Task: estimate the ωB97X-D3(BJ) result for the gas-phase protolysis PtCl2(CO)2 + HBr → PtBrCl(CO)2 + HCl.
Answer: length of the new platinum–bromine bond in the first reaction product 2.41 angstrom, Mayer bond order of the new Pt-Br bond in the first product 0.79, Hirshfeld charge of Pt in the first product 0.31 e, interatomic distance R(H-Cl) of the newly created bond in the second product 1.28 angstrom and Mayer's bond order for the new hydrogen-chlorine bond in the second-listed product 0.99

Task: estimate the r2SCAN ΔSCF on r2SCAN+rVV10 geometries result for an O atom (in C7H12HfNO; bonded to H and Hf, and to Hf of the surface) of the adsorbed product of the step O-Hf(C5H5)(NMe2)2* + H2O → O-Hf(C5H5)(NMe2)(OH)* + HNMe2 (earlier: HfCp(NMe2)3 binds at O-H and loses NMe2 as HNMe2) on hydroxylated m-HfO2(001) slab with 7.6 bridge-bonded OH per nm² of surface (surface concentration Γ = 0.95 nm⁻²) (remark: its lab check passed, but had no case like this; the product may have lower forms).
Answer: E_B(O 1s) (adsorbate-free surface E_vac = 0, calibrated to one experimental line) 536.83 eV, XPS chemical shift of O 1s from the substrate component 1.53 eV, O 1s initial-state shift vs. the substrate line 0.54 eV and final-state relaxation term in BE(O 1s) − BE(substrate O 1s) 0.99 eV

Q: What does RPBE//r2SCAN+rVV10 give for the reaction O-H* + O-Ga(OH)2* → (O)2Ga(OH)* + H2O (condensation; following O-H* + GaMe3 → O-GaMe2* + CH4 and then O-GaMe2* + H2O → O-GaMe(OH)* + CH4 and then O-GaMe(OH)* + H2O → O-Ga(OH)2* + CH4; the grafted Ga is bonded to one O and one OH of the surface) on hydroxylated α-Al2O3(0001) with 15.3 bridging OH per nm² (cell area 1.37 nm²) (remark: not checked against measurements)?
A: The energy barrier is 0.87 eV and the reverse activation energy relative to the adsorbed products is 0.53 eV.

Q: What does rev-vdW-DF2 give for the reaction Co(CH2CHCH2)(CO)3(g) + 1/2 CH3CH(CH3)OH(g) → Co(s) + 1/2 CH3C(CH3)O(g) + 3/2 CH2CCH2(g) + 3/2 CO2(g) (remark: this method missed its lab check, putting depositions too far uphill)?
A: The ΔE_el for the reaction is 1.35 eV, the ΔG_rxn (200 °C, each gas at 1 bar) is -0.11 eV, the ΔG_rxn (300 °C, each gas at 1 bar) is -0.39 eV and the ΔG_rxn (400 °C, each gas at 1 bar) is -0.65 eV.

Q: What does PBE0-D3(BJ) on r2SCAN+rVV10 geometries give for the reaction Al-N + CH3OH → Al-OCH3 + H-N of one molecule with one Al-N bond in AlN (amorphous) (at one 1.9 Å bond picked for a low transition state, with the attacked Al bonded to 4 N, and the leaving N to 5 Al at angles of 85°, 96°, 104° and 133° to the bond) (remark: a learned potential made the glass; the attacked bond doesn't fully break)?
A: The calculated transition-state band gap at Γ is 4.27 eV and the calculated E_g (supercell, Γ, product state) is 4.27 eV.

Q: What does r2SCAN ΔSCF on HSE06 geometries give for a Si atom (bonded to 3 O at 1.59 to 1.78 Å and 1 Si at 2.32 Å; 1.7 Å from the defect's centre; 0.9 Å into the amorphous Si4O5N2 from the interface) at an N vacancy (charge +1; 1.9 Å into the amorphous Si4O5N2 from the interface) in a stack of Si4O5N2 on Si(001) (remark: atoms' shifts narrowly missed their lab check; one small model of the interface; atoms move off their sites; the frozen core made Si's shifts 12% too large in test molecules; includes this model's interface dipole)?
A: The binding-energy shift of the Si 2p photoemission line from its mean position in the defect-free Si interior is 3.39 eV.

Q: What does RPBE give for Ru substituting for Ni at the coincidence interface of NiAl(110) with bcc Ta(110) (one solute atom per 0.70 nm², matched at 2:3 surface cells, rotated by 0°, Ta strained by 0.1% and 0.1%) (remark: not checked against measurements; an idealized interface, with no sites tried inside the Ta)?
A: The segregation energy at the most stable site, relative to a substitutional site in bulk NiAl (negative = favorable segregation) is -0.15 eV.

Task: estimate the HSE06 on r2SCAN geometries result for an O atom (bonded to 3 In; 3.70 Å from the defect) at an O vacancy holding one H (charge +1; as H on metal; the missing O was bonded to 4 In; nearest metals In at 2.0 Å, In at 2.5 Å, In at 2.6 Å, In at 3.4 Å and In at 4.2 Å) in amorphous mixed oxide of indium, gallium and zinc in the atomic proportions 10:1:1 (remark: such values missed their lab check; a learned potential made the glass).
Answer: ¹⁷O quadrupole coupling C_Q (eQV_zz/h) 3.54 MHz

Q: What does r²SCAN give for Sc on Hf's site near the interface of amorphous HfO2 on amorphous InGaZn4O7 (0.7 Å into the amorphous HfO2 from interface 1, at a site bonded to 5 O) (remark: one site in one model; shallow levels aren't counted)?
A: The stable defect charge at E_F − E_V = 0, with E_V that of a-InGaZn4O7 is 1 e and the charge state of lowest formation energy at the conduction band minimum of amorphous InGaZn4O7 is -1 e.

Q: What does r2SCAN+rVV10 give for the etch step F(g) → F (on the site's neighbour Si), with the surface's Si-Si (the named bond) parted (the first reaction of F• near the Si-Si chain bond of (*Si)(*SiH)SiF2; once the site has reacted with 1 HF) on hydrogen-terminated silicon (110) with one Si-H bond per top-layer atom (cell area 1.25 nm²)?
A: The out-of-plane dipole change per cell with the reaction products still adsorbed (relative to the surface before reaction, positive outwards) is -0.06 e Å.

Q: What does rev-vdW-DF2 give for NH2NH on Br-precovered Mo(321) (6.3 Br/nm²) (supercell area of 1.11 nm²) (remark: this method missed its lab check on clean surfaces)?
A: The formation energy w.r.t. NH3(g) + H2(g) is 0.16 eV and the change in E_ads with respect to the pristine surface (positive = less strongly bound) is 0.51 eV.

Q: What does r²SCAN give for Pd (No. 225) (stretched along [111], otherwise unconstrained) (remark: a lower, probably false magnetic state was set aside; past the first instability in r2SCAN)?
A: The bond length d of the most stretched Pd–Pd pair at a tensile strain of 10% is 2.931 angstrom, the bond length d of the most stretched Pd–Pd pair at a tensile strain of 12.5% is 2.976 angstrom, the bond length d of the most stretched Pd–Pd pair at a tensile strain of 15% is 3.022 angstrom, the bond length d of the most stretched Pd–Pd pair at a tensile strain of 17.5% is 3.068 angstrom, the bond length d of the most stretched Pd–Pd pair at a tensile strain of 18.8% is 3.092 angstrom and the bond length d of the most stretched Pd–Pd pair at a tensile strain of 20% is 3.115 angstrom.